Relaxed structures from a DFT study of these cases:
- an O vacancy with added N near the interface of amorphous Al2O3 on β-Ga2O3(-201)
- an O vacancy near the interface of amorphous Al2O3 on β-Ga2O3(-201)

They can include metastable forms and reference structures, such as a clean host or a free molecule. Learned potentials proposed many of the starting structures, and made any amorphous part.

A periodic cell (Al48Ga60NO161, charge +3), relaxed in r2SCAN:
270
Lattice="10.5862 0 0 0.3246 10.5813 0 0 0 25.3893" pbc="T T T"
Ga 5.936 8.612 0.099
Al 0.429 9.893 0.073
Ga 3.641 6.7 0.224
Ga 7.709 0.04 0.303
Ga 1.71 4.319 0.446
Ga 10.062 2.115 0.665
O 3.404 4.87 0.835
O 5.401 6.956 0.811
O 0.399 5.556 1.042
O 7.551 9.031 1.035
O 9.43 0.46 1.14
O 1.095 2.725 1.137
O 6.364 4.249 1.148
O 6.678 1.473 1.208
O 8.776 3.329 1.244
O 8.424 6.197 1.204
O 4.695 9.98 1.157
O 3.878 1.927 1.284
O 2.557 7.731 1.28
O 10.455 8.526 1.321
O 1.751 10.466 1.342
Ga 6.378 5.958 2.112
Ga 4.248 3.801 2.188
Ga 8.649 8.067 2.244
Ga 3.155 9.273 2.221
Ga 2.065 1.626 2.346
Ga 1.035 7.228 2.31
Ga 7.221 2.98 2.495
Ga 9.381 5.072 2.539
Ga 4.915 0.803 2.56
Ga 10.809 10.109 2.686
O 2.74 3.223 3.243
O 4.905 5.316 3.178
O 7.089 7.388 3.189
O 5.48 2.564 3.303
O 9.901 6.785 3.296
O 3.221 0.394 3.37
O 0.512 1.146 3.426
O 7.704 4.652 3.37
O 2.071 6.026 3.41
O 4.274 8.187 3.41
O 1.474 8.858 3.44
O 9.206 9.498 3.448
O 8.293 1.802 3.524
O 10.507 3.932 3.482
O 6.44 10.282 3.453
Ga 3.755 6.518 4.029
Ga 1.614 4.388 4.123
Ga 5.954 8.571 4.059
Ga 7.754 0.16 4.174
Ga 9.938 2.322 4.2
Ga 5.36 2.691 5.231
Ga 9.751 6.912 5.209
Ga 3.172 0.542 5.274
Ga 7.559 4.795 5.256
Ga 1.373 8.974 5.318
O 4.911 0.97 5.659
O 7.08 3.087 5.707
O 9.286 5.205 5.695
O 0.872 7.277 5.729
O 3.079 9.421 5.745
O 4.192 3.879 5.928
O 6.391 5.996 5.93
O 3.653 6.626 5.895
O 8.587 8.096 5.941
O 5.854 8.746 5.908
O 7.673 0.296 5.994
O 2.015 1.757 5.959
O 9.841 2.421 6.013
O 1.461 4.508 5.955
O 10.771 10.206 5.962
Ga 0.477 1.161 7.027
Ga 8.085 2.056 7.048
Ga 2.656 3.283 7.008
Ga 10.272 4.171 7.038
Ga 4.843 5.405 6.971
Ga 1.887 6.256 7.011
Ga 7.041 7.517 6.984
Ga 4.089 8.371 6.994
Ga 9.219 9.62 7.011
Ga 6.249 10.509 7
O 9.303 0.798 8.011
O 6.519 1.48 7.988
O 0.899 2.919 8.01
O 8.7 3.608 8.003
O 3.095 5.035 7.998
O 0.327 5.693 8.008
O 5.277 7.145 7.984
O 2.513 7.807 7.966
O 7.453 9.256 7.994
O 4.696 9.934 7.961
O 1.545 0.069 8.193
O 3.723 2.194 8.174
O 5.893 4.328 8.185
O 8.088 6.433 8.189
O 10.275 8.533 8.194
Ga 3.226 0.529 8.791
Ga 5.385 2.671 8.81
Ga 7.558 4.791 8.829
Ga 9.763 6.877 8.822
Ga 1.37 8.982 8.802
Ga 9.2 0.912 9.889
Ga 0.793 3.046 9.889
Ga 2.985 5.153 9.887
Ga 5.178 7.257 9.872
Ga 7.353 9.367 9.876
O 0.322 1.346 10.399
O 2.507 3.457 10.393
O 4.688 5.578 10.421
O 6.88 7.677 10.413
O 9.054 9.799 10.405
O 5.86 0.001 10.595
O 3.122 0.648 10.632
O 8.037 2.124 10.619
O 10.212 4.249 10.621
O 1.822 6.348 10.646
O 4.001 8.452 10.597
O 1.254 9.098 10.644
O 5.295 2.78 10.657
O 7.471 4.901 10.679
O 9.665 6.994 10.671
Ga 1.356 0.282 11.649
Ga 6.486 1.533 11.643
Ga 4.645 9.988 11.622
Ga 3.536 2.413 11.681
Ga 8.671 3.662 11.662
Ga 5.702 4.532 11.723
Ga 0.263 5.767 11.69
Ga 7.895 6.63 11.73
Ga 2.459 7.873 11.659
Ga 10.089 8.737 11.684
O 1.99 1.809 12.647
O 10.709 10.288 12.638
O 4.744 1.17 12.71
O 6.936 3.294 12.732
O 4.132 3.959 12.668
O 6.326 6.068 12.709
O 8.532 8.174 12.668
O 2.887 9.611 12.662
O 7.527 0.451 12.827
O 9.721 2.583 12.83
O 1.309 4.676 12.842
O 9.122 5.401 12.78
O 0.694 7.526 12.775
O 5.684 8.91 12.817
O 3.468 6.84 12.929
Ga 9.221 0.908 13.351
Ga 0.827 3.005 13.398
Ga 7.366 9.356 13.396
Ga 2.972 5.152 13.46
Ga 5.159 7.274 13.46
Al 2.813 9.722 14.43
Al 4.691 1.201 14.513
Al 6.893 3.367 14.528
Al 9.151 5.462 14.607
Al 0.586 7.616 14.589
O 4.472 10.143 14.948
O 6.319 1.746 15.011
O 8.545 3.838 15.108
O 0.204 5.949 15.114
O 2.197 8.213 15.137
O 1.314 0.222 15.157
O 9.098 0.985 15.193
O 0.754 2.899 15.226
O 5.67 4.512 15.201
O 7.28 9.479 15.238
O 3.546 2.296 15.346
O 2.892 5.033 15.268
O 8.024 6.654 15.31
O 5.338 7.362 15.304
O 10.012 8.735 15.375
Al 6.436 6.054 15.903
Al 1.888 1.703 15.994
Al 7.332 0.632 16.089
Al 4.08 3.882 16.085
Al 5.583 9.037 16.147
Al 9.664 2.691 16.216
Al 10.514 10.326 16.16
Al 1.374 5.126 16.43
Al 8.479 8.276 16.385
Al 2.397 8.273 16.929
O 5.696 0.107 17.08
O 0.134 1.335 17.134
O 7.997 2.166 17.163
O 10.483 4.146 17.18
O 8.765 10.16 17.21
O 1.55 6.757 17.329
O 6.768 8.056 17.307
O 3.989 9.031 17.27
O 2.652 4.14 17.434
O 6.931 5.216 17.379
O 2.648 1.017 17.536
O 1.07 9.389 17.455
O 5.102 3.481 17.665
O 9.331 7.173 17.667
Al 4.137 0.133 17.905
Al 6.969 3.392 18.095
Al 1.136 0.37 18.238
Al 8.215 5.935 18.316
Al 0.343 7.426 18.596
Al 7.807 0.607 18.737
Al 3.817 4.071 18.715
Al 10.222 4.106 18.9
O 8.47 4.263 19
Al 6.644 8.283 19.062
O 6.614 1.929 19.223
O 10.754 5.747 19.505
O 2.166 7.885 19.64
O 4.387 0.417 19.681
O 4.211 5.495 19.694
O 7.501 6.823 19.671
O 4.959 8.285 19.741
O 7.556 9.659 19.655
O 1.193 0.161 19.926
O 9.133 0.694 19.895
O 0.448 2.883 19.896
O 10.339 8.572 19.878
O 3.495 2.916 20.033
Al 3.649 7.114 20.111
Al 5.202 2.031 20.314
Al 9.066 9.587 20.73
Al 10.575 1.263 20.804
Al 1.944 3.074 20.83
Al 1.279 9.067 20.794
Al 4.416 9.669 20.77
O 5.822 3.662 21.045
Al 0.388 5.867 21.228
Al 7.995 6.528 21.321
Al 5.05 5.235 21.365
O 1.7 4.685 21.663
O 9.287 5.299 21.774
O 4.069 6.773 21.846
O 2.926 9.435 21.776
O 8.639 8.075 21.854
O 10.63 10.235 21.88
O 1.531 1.834 21.98
O 6.43 6.224 22.038
O 0.939 7.36 21.969
O 5.34 1.455 22.078
O 5.532 9.282 22.089
O 9.443 2.245 22.345
O 8.123 10.562 22.379
Al 6.124 0.026 22.765
Al 5.657 3.092 22.801
Al 8.847 3.847 22.756
Al 5.478 7.603 22.803
O 4.325 4.331 22.896
Al 9.357 0.575 23.068
Al 2.676 4.809 23.158
O 7.186 3.749 23.424
Al 3.113 9.457 23.547
Al 8.595 8.355 23.579
Al 1.686 1.777 23.704
Al 1.022 7.437 23.685
O 6.931 7.906 23.975
O 3.03 0.591 24.147
O 1.944 3.492 24.148
O 2.193 6.171 24.227
O 9.905 7.204 24.205
O 4.255 8.171 24.199
O 1.514 9.027 24.251
O 0.134 1.125 24.424
O 9.348 9.821 24.394
O 9.232 4.433 24.453
O 6.132 10.354 24.536
O 5.598 2.199 24.619
N 6.908 1.982 25.194
Al 7.574 3.808 25.225
Al 4.437 0.829 25.279
Al 9.617 5.91 25.323

A periodic cell (Al48Ga60NO161, charge +2, net moment 1 μB), relaxed in r2SCAN:
270
Lattice="10.5862 0 0 0.3246 10.5813 0 0 0 25.3893" pbc="T T T"
Ga 7.386 0.192 0.224
Ga 3.665 6.681 0.223
Ga 5.93 8.596 0.155
N 8.959 1.23 0.268
Ga 9.894 2.849 0.368
Ga 1.748 4.335 0.377
O 5.424 6.944 0.847
O 3.407 4.892 0.856
O 7.539 9.167 1.022
O 4.779 9.996 1.037
O 9.679 0.424 1.063
O 6.564 1.708 1.091
O 0.985 2.784 1.06
O 0.415 5.579 1.056
O 8.384 6.32 1.225
O 3.798 1.906 1.262
O 6.066 4.213 1.273
O 2.616 7.715 1.3
O 10.517 8.531 1.337
O 1.848 10.424 1.333
O 8.736 3.688 1.496
Ga 2.031 1.645 2.222
Ga 6.391 6.016 2.198
Ga 8.678 8.129 2.172
Ga 3.217 9.297 2.183
Ga 4.253 3.902 2.263
Ga 1.047 7.197 2.266
Ga 4.946 0.887 2.481
Ga 7.225 3.042 2.517
Ga 9.315 5.119 2.632
Ga 0.33 10.078 2.687
O 2.71 3.246 3.199
O 7.109 7.505 3.186
O 3.266 0.41 3.322
O 5.465 2.602 3.337
O 4.882 5.413 3.26
O 9.896 6.813 3.316
O 0.569 1.139 3.419
O 7.576 4.777 3.428
O 2.065 6.062 3.444
O 4.294 8.255 3.419
O 9.243 9.565 3.387
O 6.444 10.362 3.439
O 8.311 1.838 3.488
O 1.517 8.833 3.462
O 10.495 3.989 3.567
Ga 7.777 0.197 4.138
Ga 1.62 4.41 4.122
Ga 3.726 6.61 4.055
Ga 5.969 8.659 4.06
Ga 9.976 2.325 4.15
Ga 3.171 0.561 5.2
Ga 5.355 2.7 5.239
Ga 9.745 6.939 5.203
Ga 7.527 4.832 5.303
Ga 1.384 8.98 5.319
O 4.891 0.992 5.686
O 7.077 3.106 5.713
O 9.26 5.242 5.723
O 0.854 7.301 5.769
O 3.075 9.461 5.767
O 2.03 1.77 5.947
O 4.196 3.902 5.942
O 3.637 6.675 5.923
O 8.58 8.122 5.942
O 5.851 8.787 5.916
O 7.676 0.315 5.969
O 9.847 2.425 5.984
O 1.471 4.531 5.966
O 6.37 6.038 5.97
O 10.775 10.214 5.957
Ga 0.484 1.177 6.995
Ga 8.093 2.066 7.023
Ga 2.659 3.294 6.996
Ga 10.277 4.183 7.014
Ga 4.828 5.435 6.984
Ga 1.881 6.276 7.023
Ga 7.035 7.552 6.991
Ga 4.079 8.404 7.009
Ga 9.217 9.642 6.994
Ga 6.24 10.53 6.989
O 9.302 0.812 7.998
O 6.526 1.494 7.982
O 0.898 2.929 7.998
O 8.706 3.618 7.993
O 3.095 5.058 8.007
O 0.326 5.697 8.021
O 5.268 7.177 7.999
O 2.506 7.829 7.988
O 7.452 9.281 7.992
O 4.703 9.949 7.988
O 1.533 0.096 8.197
O 3.718 2.22 8.186
O 5.891 4.348 8.192
O 8.08 6.457 8.199
O 10.261 8.557 8.2
Ga 3.219 0.55 8.78
Ga 5.39 2.683 8.8
Ga 7.564 4.802 8.818
Ga 9.761 6.893 8.811
Ga 1.357 9.009 8.797
Ga 9.195 0.924 9.871
Ga 0.786 3.056 9.871
Ga 2.981 5.164 9.888
Ga 5.173 7.272 9.877
Ga 7.347 9.382 9.869
O 0.311 1.361 10.399
O 2.495 3.47 10.395
O 4.682 5.593 10.429
O 6.874 7.695 10.418
O 9.046 9.816 10.407
O 5.853 0.011 10.595
O 3.113 0.657 10.628
O 8.031 2.131 10.612
O 10.207 4.256 10.616
O 3.996 8.461 10.609
O 1.247 9.111 10.642
O 5.289 2.788 10.651
O 7.468 4.91 10.672
O 1.819 6.358 10.652
O 9.662 7.008 10.665
Ga 1.349 0.291 11.643
Ga 6.48 1.54 11.636
Ga 4.638 9.998 11.621
Ga 3.529 2.419 11.67
Ga 8.665 3.668 11.651
Ga 5.698 4.538 11.716
Ga 0.256 5.776 11.68
Ga 7.89 6.64 11.721
Ga 2.451 7.884 11.66
Ga 10.082 8.746 11.676
O 1.983 1.818 12.64
O 10.703 10.294 12.633
O 4.733 1.173 12.703
O 6.928 3.296 12.724
O 4.126 3.964 12.661
O 6.324 6.074 12.705
O 8.528 8.181 12.667
O 2.877 9.616 12.662
O 7.517 0.454 12.821
O 9.711 2.588 12.822
O 1.3 4.686 12.835
O 9.116 5.412 12.766
O 0.686 7.535 12.774
O 5.68 8.917 12.818
O 3.462 6.849 12.933
Ga 9.213 0.911 13.338
Ga 0.818 3.013 13.382
Ga 7.362 9.36 13.401
Ga 2.965 5.158 13.451
Ga 5.156 7.279 13.457
Al 2.802 9.713 14.431
Al 4.678 1.194 14.505
Al 6.886 3.361 14.521
Al 9.14 5.469 14.589
Al 0.572 7.616 14.587
O 4.461 10.137 14.94
O 6.306 1.74 14.995
O 1.303 0.229 15.131
O 8.543 3.846 15.074
O 0.193 5.946 15.102
O 2.18 8.208 15.141
O 9.092 0.968 15.177
O 0.748 2.911 15.211
O 5.664 4.51 15.191
O 7.273 9.474 15.243
O 3.534 2.296 15.329
O 2.882 5.031 15.258
O 8.016 6.655 15.302
O 5.335 7.359 15.302
O 9.995 8.726 15.382
Al 6.432 6.049 15.897
Al 1.875 1.703 15.975
Al 7.319 0.641 16.095
Al 4.072 3.877 16.07
Al 5.574 9.031 16.15
Al 10.513 10.326 16.146
Al 9.648 2.696 16.192
Al 1.359 5.114 16.418
Al 8.469 8.259 16.394
Al 2.361 8.267 16.942
O 5.672 0.098 17.063
O 0.123 1.346 17.11
O 7.99 2.203 17.081
O 10.474 4.141 17.171
O 8.743 10.168 17.222
O 1.511 6.74 17.326
O 6.764 8.045 17.317
O 3.964 9.019 17.255
O 2.654 4.143 17.423
O 6.924 5.209 17.368
O 1.062 9.417 17.419
O 2.638 1.022 17.514
O 5.105 3.466 17.648
O 9.306 7.141 17.683
Al 4.113 0.117 17.893
Al 6.976 3.369 18.059
Al 1.121 0.382 18.218
Al 8.198 5.9 18.335
Al 0.321 7.342 18.635
Al 3.829 4.081 18.696
Al 7.814 0.524 18.776
Al 10.198 4.049 18.889
O 8.449 4.216 18.978
Al 6.647 8.237 19.08
O 6.641 1.888 19.17
O 10.683 5.685 19.543
O 2.144 7.838 19.603
O 4.384 0.409 19.655
O 4.227 5.505 19.665
O 7.463 6.75 19.71
O 4.955 8.3 19.701
O 7.563 9.601 19.69
O 1.206 0.122 19.89
O 9.145 0.647 19.9
O 0.445 2.823 19.854
O 10.33 8.518 19.866
O 3.526 2.911 19.998
Al 3.652 7.125 20.089
Al 5.231 2.022 20.252
Al 10.585 1.205 20.821
Al 1.954 3.019 20.769
Al 1.28 9.037 20.756
Al 9.087 9.522 20.781
Al 4.43 9.666 20.765
O 5.871 3.667 21.03
Al 5.068 5.257 21.336
Al 0.316 5.731 21.28
Al 7.993 6.418 21.365
O 1.67 4.591 21.636
O 2.931 9.365 21.73
O 4.141 6.833 21.787
O 10.679 10.124 21.818
O 1.578 1.77 21.901
O 9.216 5.128 21.855
O 8.651 7.96 21.876
O 5.413 1.419 21.962
O 0.905 7.217 21.981
O 6.452 6.162 22.142
O 5.552 9.281 22.084
O 9.487 2.103 22.398
O 8.225 10.456 22.359
Al 6.219 0.023 22.656
Al 5.549 3.051 22.75
O 4.295 4.39 22.751
Al 5.511 7.601 22.811
Al 8.845 3.655 22.92
Al 9.501 0.401 23.132
Al 2.643 4.693 23.127
Al 3.113 9.336 23.509
Al 1.76 1.649 23.623
Al 8.634 8.27 23.613
O 7.177 3.414 23.69
Al 0.968 7.279 23.701
O 6.916 8.003 24.003
O 3.073 0.451 24.05
O 2.029 3.357 24.122
O 0.37 0.795 24.247
O 2.173 6.03 24.231
O 9.847 7.005 24.206
O 4.295 8.105 24.197
O 1.587 8.814 24.259
O 5.93 0.072 24.431
O 4.967 2.497 24.402
O 9.5 9.624 24.355
O 9.677 4.207 24.451
Al 4.383 0.957 25.16
Al 6.317 3.132 25.291
Al 9.547 5.763 25.387
Al 0.542 9.846 25.363

A periodic cell (Al48Ga60NO161, charge +2, net moment 1 μB), relaxed in r2SCAN:
270
Lattice="10.5862 0 0 0.3246 10.5813 0 0 0 25.3893" pbc="T T T"
Al 9.6 5.805 0.009
Ga 5.943 8.669 0.15
Al 0.447 9.91 0.086
Ga 3.652 6.682 0.255
Ga 7.721 0.159 0.36
Ga 9.907 2.237 0.541
Ga 1.67 4.288 0.454
O 3.364 4.877 0.829
O 5.42 6.962 0.814
O 7.576 9.094 1.033
O 9.5 0.49 1.138
O 1.016 2.69 1.081
O 0.413 5.575 1.123
O 4.751 9.998 1.061
O 6.684 1.556 1.172
O 6.144 4.113 1.244
O 8.38 6.211 1.229
O 3.871 1.929 1.267
O 2.577 7.738 1.286
O 10.47 8.532 1.328
O 1.802 10.46 1.324
O 8.81 3.431 1.43
Ga 6.412 5.942 2.108
Ga 4.303 3.817 2.159
Ga 8.654 8.063 2.228
Ga 3.187 9.302 2.191
Ga 2.078 1.629 2.277
Ga 1.033 7.219 2.302
Ga 5.023 0.832 2.45
Ga 7.262 2.936 2.514
Ga 9.364 5.006 2.547
Ga 10.818 10.129 2.671
O 2.744 3.239 3.186
O 4.904 5.352 3.185
O 7.09 7.41 3.189
O 3.288 0.396 3.312
O 5.499 2.542 3.34
O 9.888 6.763 3.299
O 7.649 4.673 3.384
O 2.072 6.054 3.443
O 4.275 8.219 3.41
O 1.475 8.862 3.431
O 0.582 1.123 3.455
O 9.226 9.49 3.452
O 6.448 10.29 3.471
O 8.323 1.787 3.586
O 10.523 3.946 3.564
Ga 3.763 6.545 4.017
Ga 1.647 4.392 4.11
Ga 5.959 8.587 4.05
Ga 7.768 0.14 4.179
Ga 9.99 2.301 4.191
Ga 3.186 0.532 5.196
Ga 5.371 2.664 5.224
Ga 9.75 6.9 5.185
Ga 7.551 4.787 5.254
Ga 1.375 8.968 5.29
O 4.899 0.962 5.702
O 7.078 3.086 5.745
O 9.27 5.209 5.728
O 0.858 7.284 5.752
O 3.072 9.434 5.752
O 4.21 3.863 5.938
O 3.658 6.632 5.896
O 5.853 8.739 5.913
O 7.675 0.279 6.007
O 2.042 1.737 5.955
O 9.86 2.407 6.019
O 1.484 4.504 5.958
O 6.394 5.988 5.95
O 8.593 8.082 5.953
O 10.778 10.192 5.974
Ga 0.495 1.149 7.007
Ga 8.096 2.042 7.042
Ga 2.672 3.267 6.99
Ga 10.282 4.157 7.021
Ga 4.846 5.397 6.964
Ga 1.893 6.247 6.996
Ga 7.044 7.508 6.979
Ga 4.09 8.368 6.98
Ga 9.224 9.607 7.004
Ga 6.248 10.499 7
O 9.311 0.785 8.014
O 6.534 1.461 8.01
O 0.915 2.907 8.006
O 8.72 3.587 8.022
O 3.105 5.03 7.998
O 0.34 5.674 8.017
O 5.278 7.139 7.987
O 2.519 7.796 7.973
O 7.454 9.242 8
O 4.706 9.911 7.987
O 1.54 0.07 8.211
O 3.722 2.196 8.197
O 5.892 4.327 8.205
O 8.084 6.43 8.21
O 10.269 8.53 8.215
Ga 3.23 0.52 8.777
Ga 5.394 2.66 8.802
Ga 7.568 4.776 8.819
Ga 9.77 6.862 8.809
Ga 1.373 8.974 8.789
Ga 9.201 0.903 9.877
Ga 0.795 3.037 9.871
Ga 2.987 5.144 9.873
Ga 5.178 7.247 9.859
Ga 7.353 9.355 9.868
O 0.314 1.347 10.415
O 2.5 3.457 10.409
O 4.682 5.577 10.437
O 6.871 7.674 10.43
O 9.046 9.798 10.421
O 3.122 0.639 10.631
O 8.042 2.109 10.631
O 10.217 4.233 10.63
O 4.005 8.438 10.607
O 1.255 9.088 10.641
O 6.189 10.568 10.605
O 5.296 2.77 10.658
O 7.472 4.889 10.68
O 1.825 6.334 10.651
O 9.665 6.981 10.668
Ga 1.356 0.271 11.639
Ga 6.485 1.522 11.638
Ga 4.644 9.977 11.614
Ga 3.535 2.403 11.672
Ga 8.671 3.651 11.657
Ga 5.702 4.52 11.715
Ga 0.265 5.755 11.681
Ga 7.896 6.617 11.721
Ga 2.459 7.861 11.65
Ga 10.088 8.726 11.671
O 10.71 10.275 12.641
O 4.743 1.16 12.71
O 1.992 1.796 12.653
O 6.933 3.282 12.736
O 4.135 3.945 12.673
O 6.331 6.052 12.717
O 8.534 8.159 12.671
O 2.885 9.599 12.66
O 7.52 0.445 12.839
O 9.714 2.58 12.843
O 9.118 5.389 12.781
O 0.689 7.513 12.77
O 5.679 8.905 12.826
O 1.305 4.673 12.853
O 3.463 6.832 12.935
Ga 9.22 0.897 13.34
Ga 0.826 2.997 13.387
Ga 5.159 7.262 13.447
Ga 7.367 9.343 13.388
Ga 2.974 5.141 13.457
Al 2.807 9.705 14.424
Al 4.686 1.19 14.505
Al 6.884 3.353 14.525
Al 9.139 5.448 14.602
Al 0.57 7.601 14.574
O 4.464 10.135 14.948
O 6.311 1.735 15.021
O 1.31 0.211 15.147
O 8.533 3.827 15.116
O 0.19 5.936 15.115
O 2.183 8.192 15.125
O 9.093 0.978 15.188
O 0.751 2.897 15.225
O 5.663 4.495 15.209
O 7.274 9.47 15.235
O 3.544 2.293 15.332
O 2.887 5.028 15.27
O 8.015 6.641 15.312
O 5.33 7.351 15.298
O 9.995 8.721 15.361
Al 6.425 6.042 15.895
Al 1.892 1.697 15.968
Al 7.325 0.616 16.087
Al 4.068 3.872 16.09
Al 5.572 9.026 16.137
Al 10.497 10.311 16.143
Al 9.66 2.677 16.213
Al 1.357 5.103 16.423
Al 8.47 8.262 16.381
Al 2.379 8.232 16.911
O 5.689 0.088 17.081
O 0.136 1.309 17.127
O 7.997 2.153 17.173
O 10.467 4.131 17.186
O 8.769 10.157 17.207
O 1.528 6.724 17.337
O 6.761 8.059 17.302
O 3.964 9.013 17.257
O 2.632 4.114 17.425
O 6.909 5.222 17.382
O 1.053 9.351 17.419
O 2.663 1.003 17.498
O 5.081 3.478 17.686
O 9.318 7.17 17.675
Al 4.137 0.116 17.913
Al 6.957 3.4 18.096
Al 1.173 0.314 18.166
Al 8.187 5.946 18.327
Al 0.327 7.41 18.624
Al 7.833 0.634 18.734
Al 3.783 4.082 18.724
Al 10.184 4.095 18.904
O 8.438 4.266 18.994
Al 6.634 8.325 19.05
O 6.629 1.946 19.225
O 4.175 5.543 19.647
O 10.664 5.738 19.558
O 2.105 7.842 19.622
O 7.568 9.686 19.644
O 4.372 0.462 19.677
O 7.466 6.85 19.668
O 4.938 8.364 19.7
O 1.283 0.055 19.847
O 9.161 0.733 19.907
O 0.42 2.843 19.861
O 10.309 8.58 19.898
O 3.435 2.953 20.061
Al 3.64 7.169 20.062
Al 5.215 2.077 20.306
Al 0.136 1.113 20.662
Al 1.873 3.126 20.843
Al 1.27 8.98 20.824
Al 9.032 9.596 20.779
Al 4.406 9.72 20.789
O 5.792 3.737 21.028
Al 4.987 5.317 21.333
Al 0.254 5.861 21.297
Al 7.92 6.557 21.328
O 1.561 4.687 21.695
O 9.135 5.283 21.849
O 4.056 6.894 21.775
O 2.9 9.435 21.769
O 8.63 8.051 21.902
O 10.659 10.277 21.855
O 5.411 1.505 22.017
O 1.349 1.867 21.962
O 6.368 6.285 22.041
O 0.866 7.36 22
O 5.534 9.35 22.094
O 8.187 10.528 22.281
Al 6.19 0.086 22.724
O 4.178 4.439 22.734
Al 5.489 3.19 22.797
Al 5.438 7.666 22.816
Al 8.586 4.128 23.137
Al 9.371 0.402 23.184
O 8.706 2.21 23.243
Al 2.561 4.797 23.179
O 6.913 4.042 23.647
Al 3.083 9.432 23.559
Al 1.684 1.734 23.696
Al 0.958 7.404 23.738
Al 8.573 8.269 23.66
O 6.873 7.976 23.993
O 3.028 0.564 24.085
O 1.981 3.429 24.146
O 2.144 6.16 24.236
O 4.244 8.185 24.193
O 0.177 1.017 24.348
O 9.85 7.112 24.253
O 1.494 8.99 24.255
O 5.155 2.474 24.429
O 9.685 4.361 24.444
O 9.373 9.704 24.409
N 8.168 1.954 24.502
O 6.286 10.578 24.502
Al 4.466 0.982 25.165
Al 6.617 3.082 25.221
